Computed values

formula, space group, case, functional, remark, result
SbAt3, R-3, "sheet, 2 layers", optB88-vdW, -, calculated bandgap 1.59 eV
NbAuAl, I4mm, -, r²SCAN, -, heat of formation -0.34 eV per atom
PdZn5, Amm2, "(110) surface, d_slab = 4.6 Å", rev-vdW-DF2, doubtful: it includes the strain energy of another functional's geometry, surface energy σ 0.89 J/m^2
NbW2S3Te3, Cm, "sheet, 2 layers", r²SCAN, -, "near-Fermi-level density of states (DOS, window half-width ≈ 0.2 eV) 0.395 states/eV per atom"
Si5C2Sn3, Cm, "neutral Sn-on-Si antisite (next to 3 Si and 1 Sn), 30-atom cell", HSE, -, "near-Fermi-level density of states (DOS, window half-width ≈ 0.4 eV) 0.139 states/eV per atom"
Ta2Sn2S7Se, P3m1, "neutral S_Sn (site 2 of 2), supercell of 48 atoms", HSE06+D3(BJ), -, "near-Fermi-level density of states (DOS, window half-width ≈ 0.4 eV) 0.242 states/eV per atom"
In5AlAs3Sb3, Amm2, -, TM, -, "near-Fermi-level density of states (DOS, window half-width ≈ 0.4 eV) 0.347 states/eV per atom"
UCrO4, P21/c, "(001) surface, d_slab = 10.7 Å", HSE, -, calculated bandgap 3.11 eV
LaTa2Ir2, I4/mmm, "neutral La vacancy, 25-atom cell", TM, -, "near-Fermi-level density of states (DOS, window half-width ≈ 0.4 eV) 0.634 states/eV per atom"
vanadium(II) oxide (VO), P4/nmm, "(001) surface, d_slab = 4.5 Å", SevenNet-l3i5 (machine-learned potential), doubtful, surface energy σ 0.99 J/m^2
In5Ga3As4Sb4, P1, "neutral Ga_In (site 2 of 5), relative to the pure elements, supercell of 32 atoms", SevenNet-l3i5+D3(BJ) (machine-learned potential), -, ΔEf -0.17 eV
corundum-type In2O3, R-3c, "Be substituting for In, 1 in 12", MACE-MPA-0 (machine-learned potential), -, substitution energy E_sub 0.47 eV
Ba2LuBiO6, C2/m, "Si substituting for Bi, 1 in 4", SevenNet-0 (machine-learned potential), -, substitution energy E_sub -2.88 eV
PdNiF6, R-3, "(10-10) surface, d_slab = 5.7 Å", r²SCAN+rVV10, -, net magnetization 0.15 μB/atom
Sc4CNSeS, P2/m, -, MGGAC, -, "near-Fermi-level density of states (DOS, window half-width ≈ 0.4 eV) 0.265 states/eV per atom"
lead tetroxide (Pb3O4), P42/mbc, "Ge_Pb (3-fold site), 1-in-12 replacement", r²SCAN, -, substitution energy E_sub 0.17 eV